DFT results

amorphous HfO2 with 6.7 OH per nm², reaction OH* + CF3C2H4SH → C3H4F3S* + H2O, 1.19 nm² cell / r2SCAN+rVV10 (remark: one patch of a glass that a learned potential made) / d_TS(H–O) of the bond formed in the reaction: 1.24 Å / d_TS(Hf–S) of the bond formed in the reaction: 2.73 Å / d_TS(S–H) of the bond cleaved in the reaction: 1.63 Å / lower bound on the magnitude of the imaginary vibrational frequency at the transition state: 451 1/cm
InGaZnO4 (amorphous, low density, 5.53 g/cm³), O atom (neighbours In at 2.03 Å (which has 4 O), In at 2.07 Å (5 O), In at 2.18 Å (6 O); 3.32 Å from the defect) at an O vacancy (charge +1; the missing O was bonded to 2 In and 2 Zn; nearest metals In at 1.9 Å, In at 2.2 Å, Zn at 2.4 Å, Zn at 3.1 Å and Zn at 3.6 Å) / DFT (r2SCAN) (remark: not checked against measurements; a learned potential made the glass; this form is never the stable one in HSE06) / ¹⁷O Fermi contact term: -17.6 MHz / smallest-magnitude principal value of the ¹⁷O hyperfine tensor: -8.2 MHz / principal value of A(¹⁷O) with the second-largest magnitude: -8.7 MHz / principal value of A(¹⁷O) with the largest magnitude: -35.9 MHz
Ta(CH2)(CH3)2Cl2* → Ta(CH3)2Cl2* + CH2* on TaN(10-11) (ε phase, N-term.) / r2SCAN+rVV10//rev-vdW-DF2 (remark: this method puts whole depositions too far uphill) / reaction energy for separately adsorbed reactants and products: -0.49 eV
C DB (C3≡C•, central C on a top-layer Si site) near the SiO2/4H-SiC interface (polar faces, model 4), 0.9 Å into the 4H-SiC from interface 1, the Si face, (0001), of 4H-SiC against SiO2, total charge +1, reaction: C-H + H on an anion → bare C + H2 / HISS (remark: one path at one site in one model; the same calculation in HSE06 missed its lab check) / energy of the transition state relative to the neutral dangling bond alone, H2 in the gas and a hole at the valence edge of 4H-SiC: -0.51 eV / energy of the final state relative to the neutral dangling bond alone, H2 in the gas and a hole at the valence edge of 4H-SiC: -1.56 eV
In-Ga-Zn oxide (amorphous, 4:1:1 metal atomic ratio), O atom (bonded to 2 In and 1 Zn; 3.92 Å from the defect) at interstitial H (charge -1; as H on metal; nearest metals In at 1.9 Å, Zn at 2.0 Å, In at 2.0 Å, Ga at 3.2 Å and In at 3.5 Å) / HSE06 on r2SCAN geometries (remark: such values missed their lab check; a learned potential made the glass; usually not the lowest form at this charge) / NQCC C_Q for ¹⁷O: 5.49 MHz
In-Ga-Zn oxide (amorphous, 1:1:2 metal atomic ratio), O atom (bonded to 2 Ga and 1 Zn; 2.68 Å from the defect) at interstitial H (charge -1; as H on metal; nearest metals Ga at 1.6 Å, Zn at 2.1 Å, Ga at 2.6 Å, Zn at 2.7 Å and Ga at 3.1 Å) / DFT (r2SCAN) (remark: such values missed their lab check; a learned potential made the glass; usually not the lowest form at this charge) / NQCC C_Q for ¹⁷O: 5.00 MHz / η (EFG): 0.23
layered hexagonal (held flat) AlN with Mg on 16.7% of the cation sites and Hf on 16.7% of the cation sites, stress-free, one quasi-random Al32Mg8Hf8N48 cell / r2SCAN+rVV10 (remark: not checked against measurements) / unit-cell edge length a: 3.411 Å / c lattice parameter: 4.278 Å
gallia (space group C2/m), β-Ga2O3 type, a > c > b, monoclinic angle 104°, pure shear stress on the (001) plane in the [010] direction / DFT (r2SCAN) (remark: not checked against measurements) / engineering shear strain at peak shear stress: 9.4 %